First-principles data

[r2SCAN] amorphous In-Ga-Zn oxide (In:Ga:Zn = 2:3:1), O atom (bonded to 1 In, 2 Ga and 1 Zn; 3.45 Å from the defect) at interstitial H (charge +1; as a hydroxyl; nearest metals Ga at 2.4 Å, Zn at 2.8 Å, In at 2.8 Å, In at 3.4 Å and In at 3.5 Å) (remark: not checked against measurements; a learned potential made the glass; without the cell's charged background, about 0.2 eV higher per unit of positive charge; with the core hole its sign may differ): initial-state ΔBE(O 1s) vs. the O mean in the defect-free film = 0.32 eV, O 1s BE shift (initial state only, same atom, defective minus pristine) = 0.18 eV
[r2SCAN] amorphous In-Ga-Zn-O (In:Ga:Zn = 3:1:2), O atom (bonded to 1 In, 1 Ga and 2 Zn; 3.19 Å from the defect) at an O vacancy holding one H (charge +1; as H on metal; the missing O was bonded to 1 In, 1 Ga and 2 Zn; nearest metals Zn at 2.0 Å, Zn at 2.0 Å, In at 2.5 Å, Ga at 2.9 Å and Ga at 3.2 Å) (remark: not checked against measurements; a learned potential made the glass; without the cell's charged background, about 0.2 eV higher per unit of positive charge; with the core hole its sign may differ): initial-state ΔBE(O 1s) vs. the O mean in the defect-free film = 0.41 eV, O 1s BE shift (initial state only, same atom, defective minus pristine) = -0.05 eV
[ωB97X-D3(BJ)] gaseous WF3Cl3, name: trichlorotrifluorotungsten: Hirshfeld charge on W = 0.76 e, Hirshfeld (stockholder) charge of each F atom = -0.16 e, Hirshfeld (stockholder) charge of each Cl atom = -0.09 e
[r2SCAN] N_O in a-Ga2O3, at an O site with original Ga–O bond lengths of 1.83, 1.93 and 1.95 Å (remark: a learned potential made the glass; not checked against measurements, and a related check on crystals missed; one site in one model): (1+/1-) level relative to the valence band maximum = 1.11 eV